* amorphous InGaZnO$_{4}$ with a low mass density of 5.24 g cm⁻³, O atom (bonded to 2 In and 1 Zn; 2.58 Å from the defect) at an O vacancy holding one H (charge -1; as H on metal; the missing O was bonded to 1 In, 1 Ga and 1 Zn; nearest metals Ga at 1.7 Å, Zn at 1.9 Å, Zn at 2.9 Å, In at 3.2 Å and In at 3.6 Å): r²SCAN (remark: such values missed their lab check; a learned potential made the glass; it may ionize in a larger cell; metals trap two of the electrons, and in HSE06 such forms are almost never as stable as charge +1; the sign means little, as η is near 1) C_Q(¹⁷O) -4.69 MHz, asymmetry parameter η of the electric field gradient tensor 0.91
* amorphous indium gallium oxide with an atomic In:Ga ratio of 1:1, O atom (bonded to 2 In and 1 Ga; 3.38 Å from the defect) at interstitial H (charge -1; as a hydroxyl; nearest metals Ga at 2.4 Å, In at 2.6 Å, In at 2.7 Å, Ga at 2.8 Å and Ga at 2.9 Å): LAK on r²SCAN geometries (remark: such values missed their lab check; a learned potential made the glass; the structure isn't a minimum in HSE06; metals trap two of the electrons, and in HSE06 such forms are almost never as stable as charge +1; includes a lasting rearrangement of the glass) C_Q(¹⁷O) 4.74 MHz
* amorphous mixed oxide of indium, gallium and zinc in the atomic proportions 1:2:1, O atom (bonded to 2 Ga and 1 Zn; 3.20 Å from the defect) at interstitial H (charge -1; as a hydroxyl; nearest metals Ga at 2.3 Å, Zn at 2.3 Å, In at 2.6 Å, Ga at 2.8 Å and Ga at 3.0 Å): LAK on r²SCAN geometries (remark: such values missed their lab check; a learned potential made the glass; it may ionize in a larger cell; metals trap two of the electrons, and in HSE06 such forms are almost never as stable as charge +1) C_Q(¹⁷O) 5.26 MHz
* amorphous Ga2O3, O atom (bonded to 4 Ga at 1.90 to 2.30 Å), defect-free, quenched sample 3: HSE06 on r²SCAN geometries (remark: such values missed their lab check; a learned potential made the glass) C_Q(¹⁷O) 3.97 MHz
* amorphous mixed oxide of indium, gallium and zinc in the atomic proportions 1:3:6, O atom (bonded to 1 In, 1 Ga and 1 Zn; 2.72 Å from the defect) at interstitial H (charge -1; as H on metal; nearest metals Ga at 1.7 Å, Zn at 1.8 Å, Ga at 2.2 Å, Ga at 2.6 Å and In at 3.5 Å): r²SCAN (remark: such values missed their lab check; a learned potential made the glass; usually not the lowest form at this charge; the sign means little, as η is near 1) C_Q(¹⁷O) 4.63 MHz, asymmetry parameter η of the electric field gradient tensor 0.96
* amorphous mixed oxide of indium, gallium and zinc in the atomic proportions 4:1:1, O atom (bonded to 2 In and 2 Ga at 1.86 to 2.29 Å), no defects, quench #1: r²SCAN (remark: such values missed their lab check; a learned potential made the glass) C_Q(¹⁷O) -2.44 MHz, asymmetry parameter η of the electric field gradient tensor 0.25
* amorphous indium gallium oxide with an atomic In:Ga ratio of 1:2, O atom (bonded to 1 In and 2 Ga; 3.24 Å from the defect) at interstitial H (charge +1; as a hydroxyl; nearest metals Ga at 2.5 Å, Ga at 2.5 Å, Ga at 2.7 Å, Ga at 3.3 Å and Ga at 3.5 Å): r²SCAN (remark: such values missed their lab check; a learned potential made the glass) C_Q(¹⁷O) 5.23 MHz, asymmetry parameter η of the electric field gradient tensor 0.17
* amorphous indium zinc oxide with an atomic In:Zn ratio of 2:1, O atom (bonded to 3 In and 1 Zn; to 4 In without the defect; 3.62 Å from the defect) at interstitial H (charge +1; as a hydroxyl; nearest metals Zn at 2.4 Å, In at 2.7 Å, In at 2.7 Å, Zn at 2.8 Å and In at 2.9 Å): HSE06 on r²SCAN geometries (remark: such values missed their lab check; a learned potential made the glass; includes a lasting rearrangement of the glass) C_Q(¹⁷O) -1.24 MHz
* amorphous In-Zn oxide (In:Zn = 1:1), O atom (bonded to 2 In and 1 Zn; to 3 In and 1 Zn without the defect; 2.55 Å from the defect) at an O vacancy (charge +2; the missing O was bonded to 3 In and 2 Zn; nearest metals In at 2.0 Å, In at 2.4 Å, Zn at 2.5 Å, Zn at 2.7 Å and In at 2.7 Å): LAK on r²SCAN geometries (remark: such values missed their lab check; a learned potential made the glass) C_Q(¹⁷O) 4.71 MHz
* amorphous In-Ga-Zn oxide (In:Ga:Zn = 3:1:2), O atom (bonded to 3 In at 2.03 to 2.14 Å), defect-free, quenched sample 6: r²SCAN with semicore states (remark: such values missed their lab check; a learned potential made the glass) C_Q(¹⁷O) 5.06 MHz
* amorphous Ga-Zn oxide (Ga:Zn = 5:1), O atom (bonded to 3 Ga; to 4 Ga without the defect; 3.36 Å from the defect) at interstitial H (charge +1; as a hydroxyl; nearest metals Ga at 2.3 Å, Ga at 2.4 Å, Ga at 2.5 Å, Ga at 2.5 Å and Ga at 3.1 Å): r²SCAN (remark: such values missed their lab check; a learned potential made the glass) C_Q(¹⁷O) 4.08 MHz, asymmetry parameter η of the electric field gradient tensor 0.10
* amorphous mixed oxide of indium, gallium and zinc in the atomic proportions 2:2:1, O atom (bonded to 3 Ga at 1.86 to 1.96 Å), no defects, quench #5: HSE06 on r²SCAN geometries (remark: such values missed their lab check; a learned potential made the glass) C_Q(¹⁷O) -2.92 MHz
* amorphous indium gallium oxide with an atomic In:Ga ratio of 2:1, O atom (bonded to 2 In and 1 Ga at 1.84 to 2.08 Å), no defects, quench #1: r²SCAN (remark: such values missed their lab check; a learned potential made the glass) C_Q(¹⁷O) 5.51 MHz, asymmetry parameter η of the electric field gradient tensor 0.58
* amorphous In-Ga-Zn oxide (In:Ga:Zn = 1:4:1), O atom (bonded to 1 In, 1 Ga and 2 Zn; 3.82 Å from the defect) at an O vacancy holding one H (charge +1; as H on metal; the missing O was bonded to 3 Ga; nearest metals Ga at 1.8 Å, Ga at 2.3 Å, Ga at 2.8 Å, Ga at 3.0 Å and Ga at 3.1 Å): HSE06 on r²SCAN geometries (remark: such values missed their lab check; a learned potential made the glass) C_Q(¹⁷O) -3.00 MHz
* amorphous mixed oxide of indium, gallium and zinc in the atomic proportions 2:1:1, O atom (bonded to 2 In and 2 Zn at 1.93 to 2.33 Å), no defects, quench #1: r²SCAN with semicore states (remark: such values missed their lab check; a learned potential made the glass; the sign means little, as η is near 1) C_Q(¹⁷O) 2.19 MHz
* amorphous In2O3, O atom (bonded to 4 In at 2.11 to 2.34 Å), defect-free, quenched sample 3: r²SCAN (remark: such values missed their lab check; a learned potential made the glass) C_Q(¹⁷O) -1.82 MHz, asymmetry parameter η of the electric field gradient tensor 0.51